Calculated properties

Al1 Ga1 P1 Sb1 (space group P2221, orthorhombic); MACE-MPA-0 (machine-learned potential); G_VRH 33.29 GPa; modulus of elasticity (Hill average) 85.48 GPa; νH 0.284; Vickers hardness predicted by an empirical model 5.027 GPa; isotropic aggregate VP 5.147 km/s; transverse elastic wave velocity in the polycrystal 2.828 km/s
α-quartz-type beryllium fluoride; PBE+D3; theoretical lowest direct band-gap energy E_dir 8.764 eV